## ordered In0.5Al0.5P (space group No. 8)
r²SCAN results
crystallographic density D_x: 3.680 g/cm³
average distance from each atom to its closest neighbor: 2.428 Å
length of lattice vector a: 17.54 Å
unit cell dimension b: 4.018 Å
cell length c: 8.042 Å
β angle of the conventional unit cell: 103.3 degrees

## Nb3Mo13 (space group No. 221), v_Nb⁰ center, cell size N_atoms = 32
vdW-DF2 results
density of states within about 0.4 eV of the Fermi energy: 0.689 states/eV per atom

## HgZnTe2 (space group P3m1)
GGA-PBEsol results
cell volume per atom: 31.2 Å3/atom

## Ta2AuAl (space group No. 123)
r²SCAN results
length of lattice vector a: 2.861 Å
cell length c: 8.216 Å
crystallographic density D_x: 14.46 g/cm³
average distance from each atom to its closest neighbor: 2.823 Å
smallest interatomic separation: 2.810 Å

## CsAuSe2S (space group No. 15)
r2SCAN+SOC results
theoretical widest band gap in the vicinity of the Fermi level: 1.838 eV
theoretical gap between the highest occupied and lowest unoccupied levels: 1.838 eV

## Fe2Co2Ni (space group I4mm)
BEEF-vdW results
remark: doubtful: it includes the strain energy of another functional's geometry
enthalpy of formation: 0.02 eV per atom

## Zr6C5O (space group No. 12), v_Zr⁰ center (site 1 of 2), relative to the pure elements, supercell of 36 atoms
TM results
remark: doubtful: it includes the strain energy of another functional's geometry
formation enthalpy: 7.45 eV

## Nb5Se4 (space group I4/m)
PET-MAD-S 1.6 (machine-learned potential) results
enthalpy of formation: -0.79 eV per atom

## Hf2ZrTaSe8 (space group Pm), sheet, 1 layer
r2SCAN+D3(BJ) results
density of states within about 0.2 eV of the Fermi energy: 0.301 states/eV per atom

## Ga4Al2AsSb5 (space group P1), neutral Sb vacancy (site 5 of 5), 36-atom cell, from the pure elements
TPSS results
remark: doubtful: it includes the strain energy of another functional's geometry
formation enthalpy: 2.57 eV

## TiCoAl(10-10) surface (space group No. 194), 10.8 Å thick film
SG4 results
remark: doubtful: it includes the strain energy of another functional's geometry
surface energy: 2.60 J m-2

## YSc2Sb3 (space group I4/mmm), (100) surface, 4.2 Å film
r2SCAN+SOC results
remark: doubtful: it includes the strain energy of another functional's geometry
surface energy: 0.90 J m-2

## NiCuAl3 (space group No. 156), Cu_Al⁰ center (next to 6 Al, 3 Cu and 3 Ni), cell size N_atoms = 30
vdW-DF-C09 results
density of states within about 0.4 eV of the Fermi energy: 0.219 states/eV per atom

## In2TiO3(100) surface (space group No. 62), 6.0 Å thick film
r²SCAN results
electron affinity χ: 2.78 eV

## MnSn2O2Cl2 (space group No. 12)
PBEsol+DMFT results
remark: not the ground state
largest lasting magnetic moment of any d shell in the paramagnetic regime: 4.834 μB
maximum short-time (τ = 0) d-shell moment: 4.851 μB

## Sr2Ag2Ga (space group C2/c), (100) surface, 15.0 Å film
PET-MAD-S 1.6 (machine-learned potential) results
surface energy: 0.62 J m-2

## ScIrCoGa (space group No. 216), Zr_Sc center, site fraction 1/8
GGA-PBEsol results
remark: doubtful
spin polarization near the Fermi level: 5.66 %
net spin magnetisation per cell: 0.483 μB

## CdHg3Te4 (space group P-4m2), neutral Hg vacancy (site 2 of 2), 32-atom cell
r²SCAN results
mean outward relaxation of the nearest neighbours around the defect: -0.274 Å
largest displacement magnitude among host-lattice atoms: 0.277 Å

## LaMn3Ge2(10-10) surface (space group No. 194), 10.5 Å thick film
r²SCAN results
remark: doubtful: the cell isn't fully relaxed
net spin moment: 1.90 Bohr magnetons per atom

## YPd3S4 (space group No. 223), P_S center, site fraction 1/16
GGA-PBEsol results
density of states within about 0.4 eV of the Fermi energy: 0.278 states/eV per atom

## In3AlPSb3 (space group No. 25)
r2SCANh results
theoretical widest band gap in the vicinity of the Fermi level: 0.840 eV
theoretical gap between the highest occupied and lowest unoccupied levels: 0.840 eV

## SnGePb3Si3 (space group No. 8)
r²SCAN results
cell volume per atom: 29.5 Å3/atom

## MnIr3 (space group I4/mmm), Fe substituting for Mn, 1 in 8
r²SCAN results
length of lattice vector a: 3.816 Å
cell length c: 7.651 Å
avg. dopant–NN distance (12 neighbors): 2.692 Å
relative change in volume per atom: -0.160 %

## CoCu2Al2(110) surface (space group No. 107), 8.4 Å thick film
HISS results
theoretical electronic band gap: 0.00 eV

## V5Cr4Zn(110) surface (space group No. 123), 8.2 Å thick film
GGA-PBEsol results
density of states within about 0.2 eV of the Fermi energy: 1.016 states/eV per atom

## SrZnGa2(010) surface (space group No. 63), 10.6 Å thick film
GGA-PBEsol results
remark: doubtful
density of states within about 0.2 eV of the Fermi energy: 0.385 states/eV per atom

## Ti4Co7Ge6 (space group Im-3m)
DFT-LDA results
density of states within about 0.4 eV of the Fermi energy: 0.762 states/eV per atom

## NbW3S6Te2 (space group No. 156)
PBEsol+DMFT results
largest lasting magnetic moment of any d shell in the paramagnetic regime: 0.208 μB
maximum short-time (τ = 0) d-shell moment: 1.690 μB

## Ga5Al3N5P3 (space group P3m1), In substituting for Ga (site 4 of 5), 1 in 15
PET-MAD-S 1.6 (machine-learned potential) results
energy of substitution: 1.67 eV

## chalcopyrite MgSiP2 (space group I-42d), Re substituting for Mg, 25% Re
TASK results
remark: doubtful
net spin magnetisation per cell: 1 μB
largest atomic spin magnetic moment: 0.536 μB

## Sc2W2C3 (space group No. 12)
r2SCAN+SOC results
density of states within about 0.2 eV of the Fermi energy: 0.304 states/eV per atom

## Zr3GeN (space group No. 63), Hf_Zr center (14-fold site), site fraction 1/18
r²SCAN results
length of lattice vector a: 3.493 Å
unit cell dimension b: 11.19 Å
cell length c: 8.622 Å
avg. dopant–NN distance (2 neighbors): 2.226 Å
relative change in volume per atom: -0.244 %